Simulation summary

## a-InGaZnO<sub>4</sub> model prepared by cooling at 3 K/ps, 11 O atoms (those within 4 Å of the defect) at an O vacancy (charge +2; the missing O was bonded to 1 In and 2 Ga; nearest metals Ga at 2.2 Å, In at 2.5 Å, Ga at 2.7 Å, Ga at 3.2 Å and In at 3.7 Å)
r²SCAN results
remark: not checked against measurements; a learned potential made the glass; includes a lasting rearrangement of the glass; without the cell's charged background, about 0.2 eV higher per unit of positive charge
site-averaged initial-state O 1s CLBE shift relative to the same sites without the defect: 0.23 eV